First-principles data

Zr4Zn2In5 (P2/m), V_Zr^{×} (13-fold site), relative to the pure elements, supercell of 33 atoms by DFT (r2SCAN) -> formation energy 2.17 eV